Computed values

Within DFT (r2SCAN), rhombohedral Bi8C8PtZr12 [R-3m] is found to have a bulk modulus of 100 GPa.